| crystal | space group | functional | hole mass (harmonic mean over directions) [m_e] |
|---|---|---|---|
| ordered Sn0.5Ge0.5O2 | P2_1/c, no. 14 | GGA-PBE | 1.519 |